At the rev-vdW-DF2 level, an ordered monolayer of the aminosilane C10H12F5NSi (O-H* + R-SiMe2(NMe2) → O-SiMe2R* + HNMe2, R = pentafluorophenyl) on hydroxylated α-Al2O3(0001), with 15.3 bridging OH per nm² (3.41 molecules per nm², 2 per cell) (remark: this kind of calculation missed its lab check; includes a rearrangement of the surface) shows a monolayer thickness (from the uncoated surface's top atom to the molecules', not counting H) of 7.8 Å.
According to rev-vdW-DF2, an ordered monolayer of the alcohol C8H18O (R-OH → RO* + ½ H2, R = octyl) on clean Ta(110) (packing density 4.35 molecules/nm², 1 per supercell) (remark: this kind of calculation missed its lab check) has a monolayer thickness (from the uncoated surface's top atom to the molecules', not counting H) of 9.7 Å.
According to rev-vdW-DF2, an ordered monolayer of the aminosilane C11H19NSi (O-H* + R-SiMe2(NMe2) → O-SiMe2R* + HNMe2, R = benzyl) on 4H-SiC(0001), with one OH on each top Si atom (2.04 molecules per nm², 1 per cell) (remark: this kind of calculation missed its lab check; on the hexagonally stacked one of this polytype's two terraces) has a monolayer thickness (from the uncoated surface's top atom to the molecules', not counting H) of 6.6 Å.
According to rev-vdW-DF2, an ordered monolayer of the phosphonic acid C11H25O3P (R-PO(OH)2 → RPO3H* + ½ H2, R = undecyl) on clean Ni(111) (packing density 4.81 molecules/nm², 1 per supercell) (remark: this kind of calculation missed its lab check) has a monolayer thickness (from the uncoated surface's top atom to the molecules', not counting H) of 16.2 Å.
According to rev-vdW-DF2, an ordered monolayer of the alkyne C12H5F17 (R-C≡CH → RCC* + ½ H2, R = 1H,1H,2H,2H-perfluorodecyl) on clean Au(111) (packing density 2.29 molecules/nm², 1 per supercell) (remark: this kind of calculation missed its lab check; without the herringbone reconstruction) has a monolayer thickness (from the uncoated surface's top atom to the molecules', not counting H) of 10.2 Å.
According to rev-vdW-DF2, an ordered monolayer of the thiol C6H5F9S (R-SH → RS* + ½ H2, R = 1H,1H,2H,2H-perfluorohexyl) on bare (100) surface of TiN (packing density 3.2 molecules/nm², 2 per supercell) (remark: this kind of calculation missed its lab check) has a monolayer thickness (from the uncoated surface's top atom to the molecules', not counting H) of 8.5 Å.
At the rev-vdW-DF2 level, an ordered monolayer of the phosphonic acid C7H9O3P (R-PO(OH)2 → RPO3H* + H*, R = benzyl, H* on a surface anion) on bare GaN(10-10) (2.43 molecules per nm², 2 per cell) (remark: this kind of calculation missed its lab check; protons moved, so the layer isn't quite the equation's product) shows a monolayer thickness (from the uncoated surface's top atom to the molecules', not counting H) of 4.9 Å.
According to rev-vdW-DF2, an ordered monolayer of the phosphonic acid C4H11O3P (R-PO(OH)2 → RPO3H* + H*, R = butyl, H* on a surface anion) on bare (10-10) surface of AlN (packing density 2.59 molecules/nm², 2 per supercell) (remark: this kind of calculation missed its lab check; protons moved, so the layer isn't quite the equation's product) has a monolayer thickness (from the uncoated surface's top atom to the molecules', not counting H) of 4.4 Å.
According to rev-vdW-DF2, an ordered monolayer of the amine C8H19N (R-NH2 → RNH2*, R = octyl) on bare tetragonal SrTiO3(001), SrO-ended (packing density 3.3 molecules/nm², 1 per supercell) (remark: this kind of calculation missed its lab check) has a monolayer thickness (from the uncoated surface's top atom to the molecules', not counting H) of 7.8 Å.
At the rev-vdW-DF2 level, an ordered monolayer of the carboxylic acid C9H18O2 (R-COOH → RCOO* + H*, R = octyl, H* on a surface anion) on bare β-Ga2O3(010) (1.46 molecules per nm², 1 per cell) (remark: this kind of calculation missed its lab check) shows a monolayer thickness (from the uncoated surface's top atom to the molecules', not counting H) of 3.6 Å.
At the rev-vdW-DF2 level, an ordered monolayer of the carboxylic acid C19H38O2 (R-COOH → RCOO* + ½ H2, R = octadecyl) on clean Ru(0001) (packing density 3.97 molecules/nm², 1 per supercell) (remark: this kind of calculation missed its lab check) shows a monolayer thickness (from the uncoated surface's top atom to the molecules', not counting H) of 18.8 Å.
According to rev-vdW-DF2, an ordered monolayer of the carboxylic acid C7HF5O2 (R-COOH → RCOO* + H*, R = pentafluorophenyl, H* on a surface anion) on pristine (110) surface of rutile TiO<sub>2</sub> (packing density 2.61 molecules/nm², 1 per supercell) (remark: this kind of calculation missed its lab check; sensitive to the slab's thickness) has a monolayer thickness (from the uncoated surface's top atom to the molecules', not counting H) of 6.9 Å.
According to rev-vdW-DF2, an ordered monolayer of the carboxylic acid C7H5F9O2 (R-COOH → RCOO* + ½ H2, R = 1H,1H,2H,2H-perfluorohexyl) on bare (110) surface of RuAl (packing density 2.28 molecules/nm², 2 per supercell) (remark: this kind of calculation missed its lab check; r2SCAN+rVV10's magnetism here may be an artefact) has a monolayer thickness (from the uncoated surface's top atom to the molecules', not counting H) of 8.0 Å.
At the rev-vdW-DF2 level, an ordered monolayer of the phosphonic acid C8H19O3P (R-PO(OH)2 → RPO3* + H2, R = octyl) on clean Ag(111) (packing density 3.47 molecules/nm², 1 per supercell) (remark: this kind of calculation missed its lab check) shows a monolayer thickness (from the uncoated surface's top atom to the molecules', not counting H) of 9.7 Å.
At the rev-vdW-DF2 level, an ordered monolayer of the amine C4H11N (R-NH2 → RNH2*, R = butyl) on clean Re(0001) (packing density 5.08 molecules/nm², 1 per supercell) (remark: this kind of calculation missed its lab check) shows a monolayer thickness (from the uncoated surface's top atom to the molecules', not counting H) of 6.9 Å.
According to rev-vdW-DF2, an ordered monolayer of the phosphonic acid C11H23O3P (R-PO(OH)2 → RPO3H* + ½ H2, R = undec-10-enyl) on bare W(110) (4.72 molecules per nm², 1 per cell) (remark: this kind of calculation missed its lab check) has a monolayer thickness (from the uncoated surface's top atom to the molecules', not counting H) of 14.7 Å.
At the rev-vdW-DF2 level, an ordered monolayer of the carboxylic acid C11H5F17O2 (R-COOH → RCOO* + ½ H2, R = 1H,1H,2H,2H-perfluorodecyl) on clean Ir(111) (packing density 2.24 molecules/nm², 1 per supercell) (remark: this kind of calculation missed its lab check) shows a monolayer thickness (from the uncoated surface's top atom to the molecules', not counting H) of 11.7 Å.